Calculated properties

Within DFT-HSE06, calcium-site cadmium (Cd_Ca) in monocalcium aluminate (space group #11) (site fraction 1/4) is found to have a lattice constant a of 5.548 angstrom, a unit cell dimension b of 3.754 angstrom, a lattice parameter c of 7.046 angstrom, a mean dopant–neighbour distance over the 7 closest atoms of 2.427 angstrom and a relative variation of the volume per atom of -0.318 %.
Tin-site gallium (Ga_Sn) in MgSnTe4Tl2 (space group #121) (site fraction 1/4) was studied in DFT-r2SCAN, where its lattice constant a equals 8.561 angstrom, its lattice parameter c equals 7.198 angstrom, its mean dopant–neighbour distance over the 4 closest atoms equals 2.662 angstrom and its relative variation of the volume per atom equals -2.365 %.
Within DFT-r2SCAN, Ca substituting for Sr in SrMgInAl2 (space group Imm2) (1 in 9) is found to have a lattice constant a of 4.490 angstrom, a unit cell dimension b of 4.554 angstrom, a lattice parameter c of 12.09 angstrom, a mean dopant–neighbour distance over the 16 closest atoms of 3.610 angstrom and a relative variation of the volume per atom of -0.602 %.
As substituting for Te (6-fold site) in BaYCuTe3 (space group Cmcm) (1 in 18) was studied in DFT-r2SCAN, where its lattice constant a equals 4.405 angstrom, its unit cell dimension b equals 14.93 angstrom, its lattice parameter c equals 11.44 angstrom, its average distance from the impurity site to its closest neighbour equals 2.408 angstrom and its relative variation of the volume per atom equals -0.812 %.
Sulfur-site tellurium (Te_S) (next to 1 Ga, 1 Mg and 2 Sc) in GaMgS4Sc (space group #74) (site fraction 1/16) was studied in DFT-HSE06, where its lattice constant a equals 7.422 angstrom, its unit cell dimension b equals 7.407 angstrom, its lattice parameter c equals 10.53 angstrom, its mean dopant–neighbour distance over the 4 closest atoms equals 2.749 angstrom and its relative variation of the volume per atom equals 2.746 %.
Within DFT-r2SCAN, Ge10Si5C (space group Pm) is found to have a lattice constant a of 6.663 angstrom, a unit cell dimension b of 3.840 angstrom and a lattice parameter c of 12.72 angstrom.
Ni4O8Sr (space group #166) was studied in DFT-PBEsol, where its lattice constant a equals 5.656 angstrom and its lattice parameter c equals 17.57 angstrom.
In7AlP4As4 (space group Pm) was studied in DFT-r2SCAN, where its lattice constant a equals 7.283 angstrom, its unit cell dimension b equals 4.206 angstrom and its lattice parameter c equals 13.97 angstrom.
Within r2SCAN+rVV10, Bi2Sb2Ga2Te9 (space group C2/m) is found to have a lattice constant a of 20.98 angstrom, a unit cell dimension b of 4.180 angstrom, a lattice parameter c of 13.97 angstrom, a density ρ of 6.717 g/cm³, an average distance from each atom to its closest neighbor of 2.881 angstrom and a conventional unit cell angle β of 128.1 °.
CuMg2Ni (space group #225) was studied in DFT-r2SCAN, where its lattice constant a equals 6.128 angstrom.
Ir3Ni (space group P4/mmm) was studied in DFT-r2SCAN, where its lattice constant a equals 2.704 angstrom, its lattice parameter c equals 7.276 angstrom, its density ρ equals 19.82 g/cm³, its average distance from each atom to its closest neighbor equals 2.609 angstrom and its separation of the closest pair of atoms equals 2.579 angstrom.
Within DFT-r2SCAN, magnesium-site lithium (Li_Mg) in AgBaMg (space group #62) (site fraction 1/8) is found to have a lattice constant a of 8.212 angstrom, a unit cell dimension b of 4.746 angstrom, a lattice parameter c of 9.538 angstrom and a relative variation of the volume per atom of 0.609 %.